[PBEsol] Ni4InSb (Cmcm): cell volume per atom = 14 Å³/atom
[r2SCAN] BaP4Pd2 (I4/mmm, tetragonal): cell volume per atom = 20 Å³/atom